First-principles data

aminobenzene adsorbed on the pristine IrO₂(110) surface (coverage 0.83 per nm², intact) was studied in vdW-DF2 (remark: the thin slab distorts), where its min. d(N–Ir), adsorbate N to surface Ir equals 2.21 Å. Within rev-vdW-DF2, NH2NH adsorbed on Ir(211) precovered with 9.1 NH per nm² (1.09 nm² cell) (remark: the layer rearranges into a higher form than its reference, and a lower one may exist) is found to have a minimum bond length from adsorbed-species nitrogen to surface iridium of 2.05 Å, a d_N–H of the adsorbed species of 1.03 Å and a nitrogen–nitrogen bond length in the adsorbate of 1.44 Å.